Calculated properties

corundum V2O3 (space group R-3c) by rev-vdW-DF2 (remark: open d shells are described poorly without a U) -> energy of a Ia-3 structure above this one 0.074 eV/atom